{"formula": "B2 In1 N3", "sg": "#156", "case": "-3.6% strain along [0001], no Poisson relaxation", "xc": "TASK", "theoretical energy gap [eV]": 0.82}
{"formula": "GaAlSbAs", "sg": "R3m", "xc": "HSE06@PBE", "theoretical energy gap [eV]": 0.99}